{"compound": "MoO₂Cl₂* → MoOCl₂* + O* on Mo(321) precovered with 7.2 CH₃/nm²", "system": "cell cross-section 1.11 nm^2", "method": "harmonic transition-state theory on rev-vdW-DF2", "remark": "this method missed its lab check on clean surfaces' barriers; the layer rearranges into a higher form than its reference, and a lower one may exist; the saddle has no imaginary mode on a rigid slab; the search may have missed a lower arrangement of the layer; may be too fast, as any rise to the separated fragments isn't counted", "log10(k1/s⁻¹), forward step, T = 200 °C": 8.6, "log10(k1/s⁻¹), forward step, T = 300 °C": 9.4, "log10(k1/s⁻¹), forward step, T = 400 °C": 9.9}
{"compound": "zinc-blende GaP", "space_group": "F-43m", "system": "Cd on Ga's site next to a vacancy of Ga, charge -2, atom: P with 2 Ga at 2.39 to 2.40 Å, 1 P at 2.45 Å and 1 Cd at 2.76 Å, 1.7 Å from the defect", "method": "PBEsol ΔSCF on r2SCAN geometries", "remark": "such values missed their lab check, which had only other elements; one k-point can split like atoms by about 0.3 eV; less sure, as charge may have moved towards the hole", "EB(P 2p) − EB(P 2p, perfect crystal) [eV]": -0.40}
{"compound": "pair of (001) TiN electrodes separated by amorphous HfO₂ and amorphous SiO₂ (stack enriched in O by 1.7 atoms/nm²)", "system": "N atom (bonded to 1 H at 1.02 Å and 5 Ti at 2.13 to 2.29 Å; bonded to the added H; in the electrode's outer plane against the amorphous HfO2) at interstitial H (1.0 Å outside the electrode's outer plane against the amorphous HfO2) in a stack", "method": "LAK ΔSCF on r2SCAN geometries", "remark": "atoms' shifts narrowly missed their lab check; one small model of the interface; the stack has a lower, rebuilt form", "N 1s chemical shift relative to the same atom in the absence of the defect [eV]": 0.90}
{"compound": "GaAs", "system": "N_{As}-V_{Ga} associate, charge-state-specific ground-state geometry", "method": "HSE06 hybrid DFT", "V_rel (q = -2, EF = VBM) [Å3]": -30.8, "relaxation volume of the defect with charge -2, electron chemical potential at the CBM [Å3]": -68.6, "lowest (most negative or least positive) strain derivative of the formation energy among defect orientations, (001) biaxial tension, charge state -2, Fermi level at the valence band maximum [meV/%]": 136, "upper bound over defect orientations of the formation energy change per unit tensile biaxial strain in the (001) plane, charge -2, Fermi level at VBM [meV/%]": 171, "lowest slope of formation energy vs. tensile strain among defect orientations, uniaxial stress along [110], charge -2, Fermi level at the valence band maximum [meV/%]": 36, "upper limit over orientations of the formation energy vs. tensile strain slope, uniaxial stress along [110], charge -2, Fermi energy at the valence band edge [meV/%]": 132}
{"compound": "AlGa₃P₄", "space_group": "P-43m", "system": "Sn_{P}, alloy with ordered site occupancies", "method": "HSE06 hybrid DFT", "remark": "not checked against measurements", "max. stable charge state q [e]": 1, "lowest value of q among the stable charge states [e]": -1}
{"compound": "α-cristobalite SiO₂(101) with single silanols (one OH per surface Si) at 4.9 per nm²", "system": "reaction O-WF5* + AlMe3 → O-WMeF4* + AlMe2F (ligand swap with a co-reactant; following O-H* + WF6 → O-WF5* + HF; the grafted W is bonded to one O of the surface), periodic surface cell, 1.63 nm²", "method": "r2SCAN+rVV10", "bond distance of the new W-C bond in the product state [Å]": 2.11}
{"compound": "reaction TiCpCl3(g) + Si3H8(g) → TiSi2(s) + CpH(g) + SiCl2(g) + 3 H2(g) + HCl(g)", "method": "r2SCAN+rVV10//rev-vdW-DF2", "remark": "this method missed its lab check, putting depositions too far uphill", "reaction energy without zero-point or thermal corrections [eV]": 3.06, "Gibbs free energy change at 200 °C for gaseous reactants and products each at 1 bar [eV]": 0.70, "Gibbs free energy change at 300 °C for gaseous reactants and products each at 1 bar [eV]": 0.25, "Gibbs free energy change at 400 °C for gaseous reactants and products each at 1 bar [eV]": -0.19}
{"compound": "CHCOH adsorbed on the Ir (100) facet", "method": "r2SCAN+rVV10//rev-vdW-DF2", "remark": "the same calculation in rev-vdW-DF2 missed its lab check on binding energies", "adsorption free energy in the harmonic approximation at 200 °C and 10 Pa [eV]": -3.36, "adsorption free energy in the harmonic approximation at 300 °C and 10 Pa [eV]": -3.07, "adsorption free energy in the harmonic approximation at 400 °C and 10 Pa [eV]": -2.79}
{"compound": "antiparallel two-layer stack with ZrSe₂ below, MgBr₂ above and atomic planes ordered AbC BaC from the bottom up", "system": "stacking written from the bottom layer up, anion sites capitalized, lattice mismatch fully accommodated by strain", "method": "optB86b-vdW", "remark": "not checked against measurements", "valence-band maximum (VBM) vs. vacuum above the slab [eV]": -5.666, "energy of the conduction band bottom with the top-side vacuum level set to zero [eV]": -5.194}
{"compound": "gaseous BCl3(OH2)", "system": "name: aquatrichloroboron", "method": "binary-encounter-Bethe (BEB) theory on G0W0 levels//ωB97X-D3(BJ)", "remark": "this method missed its lab check", "σ_max (total electron-impact ionization) [Å²]": 14.6}
{"compound": "bare In0.5Ga0.5As(110)", "system": "surface Ga atom (bonded to 3 As, and to Cl of the adsorbate; 0.4 Å below the adsorbate-free surface's top heavy atom) beside reacted SiH2Cl2 (split into ClH2Si (on As) and Cl (on Ga)), coverage 0.69 per nm²", "method": "r2SCAN ΔSCF on r2SCAN+rVV10 geometries", "remark": "its lab check passed, but had no case like this; the alloy is an ordered stand-in; its calibration, in a metal, may not carry over; other products may be lower", "EB(Ga 2p3/2) (adsorbate-free surface E_vac = 0, calibrated to one experimental line) [eV]": 1121.90}
{"compound": "amorphous SiC:H dielectric whose H atomic fraction is 42% (represented by Si₄₀C₄₄H₆₀)", "system": "reaction Si-Si + CH3OH → Si-OCH3 + H-Si of one molecule with one Si-Si bond, at a 2.38 Å bond chosen as representative, where the Si under attack is bound to 3 C and 1 Si and the departing Si to 3 C and 1 Si, the latter's back bonds at 97°, 109° and 115° to the bond", "method": "transition-state theory on r2SCAN+rVV10", "remark": "not checked against measurements; the glass is a bond-switching model; other bonds change too; no tunnelling or back reaction", "pre-exponential factor including the ZPE term at 25 °C (log10 of the value in s⁻¹)": 12.7, "log10 of the rate constant in s⁻¹ from the pre-reaction complex at 400 °C": -12.4, "log₁₀ k_eff (effective rate per bond in s⁻¹, equilibrium with 1 bar gas, 400 °C)": -14.9, "pre-exponential factor including the ZPE term at 400 °C (log10 of the value in s⁻¹)": 11.6, "log10 of the rate constant in s⁻¹ from the pre-reaction complex at 900 °C": -2.5, "log₁₀ k_eff (effective rate per bond in s⁻¹, equilibrium with 1 bar gas, 900 °C)": -6.7}
{"compound": "GaN(0001) with OH on three of every four top Ga atoms and H₂O on the fourth, with adsorbed N₂H₄", "system": "coverage 0.95 × 10¹⁴ cm⁻², molecular state", "method": "rev-vdW-DF2//r2SCAN+rVV10", "remark": "not checked against measurements; the slab has an unscreened polarization field; the surface is metastable, as it has a lower form; at best metastable, as a reacted form is lower in r2SCAN+rVV10", "adsorption energy, negative when adsorption is favourable [eV]": -0.82}
{"compound": "amorphous In-Ga-Zn oxide (In:Ga:Zn = 10:1:1)", "system": "O atom (bonded to 3 In and 1 Zn; 2.86 Å from the defect) at an O vacancy with one H 3.6 Å away (charge -1; as H on metal; the missing O was bonded to 3 In and 1 Zn; the metals nearest to the vacant site are In at 1.7 Å, In at 2.0 Å, In at 2.3 Å, In at 3.5 Å and In at 3.9 Å)", "method": "LAK on r2SCAN geometries", "remark": "such values missed their lab check; a learned potential made the glass; it may ionize in a larger cell; metals trap two of the electrons, and in HSE06 such forms are almost never as stable as charge +1", "electric quadrupole coupling constant C_Q of the O-17 nucleus [MHz]": 1.92}
{"compound": "α-Al₂O₃", "space_group": "R-3c", "system": "Hf_{Al}-Hᵢ associate, charge -1, spin 1/2, about C1 symmetry, nucleus: Hf with 1 H at 1.76 Å and 6 O at 2.07 to 2.21 Å, part of the defect and with the most spin", "method": "DD-PBE0 on HSE06 geometries", "remark": "hardly checked against measurements for such a metal; the orbital term is left out, and may be large; the isotropic part lacks core polarization", "¹⁷⁷Hf isotropic hyperfine parameter a_iso [MHz]": -101, "¹⁷⁷Hf anisotropic hyperfine parameter b (A∥ = a + 2b) [MHz]": 17.4}
{"compound": "hydroxylated rutile SnO2(110), with 4.7 terminal OH and 4.7 bridging OH per nm²", "system": "reaction O-H* + InMe3 → O-InMe2* + CH4 (first ligand exchange), 1.29 nm² cell", "method": "RPBE//r2SCAN+rVV10", "remark": "r2SCAN+rVV10 missed its lab check on barriers; other bonds change too; sensitive to the slab's thickness", "ΔE‡ (from the adsorbed state) [eV]": 0.50, "energy of the transition state above the separated reactants [eV]": 0.66, "reverse barrier from the adsorbed products [eV]": 1.84, "max(Ej − Ei) over all states i and later states j of the reaction path, including the desorbed state [eV]": 0.66}